First-principles data

According to HSE06, F on O's site next to a vacancy of O in rutile TiO2 (space group P42/mnm) (remark: sensitive to the host's soft mode; F_O–v_O(+3) may not be converged) has a pair binding energy (positive means attraction) for F_O[+] + Vac_O[2+] -> (F_O–Vac_O)[3+] of 0.04 eV.

At the HSE06 level, the (10-11) surface of SrAgP (space group P63/mmc) (ending in half a plane of Sr over Ag, from the bulk band edges) shows an E_vac − E_VBM of 2.41 eV.

At the r2SCAN level, the (101) surface of Gd3RuO7 (space group Cmcm) (ending in half a plane of O over O and O, from the bulk band edges) shows an E_vac − E_VBM of 5.98 eV.

At the r2SCAN with HSE06 band edges level, a Ti-on-Hf antisite defect (Ti_Hf) in ordered Hf0.5Ti0.5O2 (space group P-1) (remark: further charges may be stable) shows a number of unpaired electrons per defect of charge +3 of 1, a number of unpaired electrons per defect of charge +2 of 0.00, a number of unpaired electrons per defect of charge 0 of 0.00 and a number of unpaired electrons per defect of charge -1 of 1.

According to r2SCAN+U, the (100) surface of InMoO4 (space group P21/c) (ending in O over Mo, from the bulk band edges) has an E_vac − E_VBM of 7.82 eV.

At the r2SCAN+rVV10 level, the (1 0 1) facet of cotunnite (PbCl2) (top layer Cl, then Pb) shows an out-of-plane displacement of outer chlorine atoms (positive away from the slab centre) of 0.07 Å.

At the r2SCAN with HSE06 band edges level, an Al atom occupying a Zn lattice site (Al_Zn) in H1 O8 P2 Rb1 Zn2 (space group P-1) (2i site, fractional coordinates 0.11, 0.12, 0.77, growth regime where this defect forms most readily) shows an E_f(q = +1, E_F = E_VBM) of -2.51 eV and an E_f(q = -1, E_F = E_VBM) of 7.82 eV.

At the HSE06 level, the C-N pair (C_i–N_i) in 4H-SiC shows a metastable transition level ε(+/0) measured from the VBM of 2.81 eV, a metastable transition level ε(+/0) measured down from the CBM of 0.33 eV, a metastable transition level ε(0/−) measured from the VBM of 2.50 eV and a metastable transition level ε(0/−) measured down from the CBM of 0.64 eV.

According to r2SCAN, the (0 1 0) facet of Ca1 O10 S3 (space group P2_1/c) (top layer O (out of SO), then O, O, S (out of SO) and SO, from the bulk band edges) has a CBM depth below vacuum of 3.11 eV.

At the HSE06 level, N on O's site in Ge(SO3)2 (space group P21/c) (site 4e at 0.28 0.17 0.97) shows a transition level ε(+/0) measured from the VBM of 1.60 eV, a transition level ε(+/0) measured down from the CBM of 3.47 eV, a transition level ε(0/−) measured from the VBM of 2.50 eV and a transition level ε(0/−) measured down from the CBM of 2.56 eV.

According to r2SCAN, the (2 1 0) facet of δ-Y2Si2O7 (space group Pnma) (top layer O, then O and O) has a surface formation energy of 1.20 J/m^2.

According to r2SCAN+rVV10 with HSE06 band edges, Rb on Ag's site in Rb2AgNbS4 (space group Fddd) (in the growth that favours it most) has an E_f(q = +2, E_F = E_VBM) of 1.53 eV, an E_f(q = +1, E_F = E_VBM) of 1.51 eV and an E_f(q = 0, E_F = E_VBM) of 1.90 eV.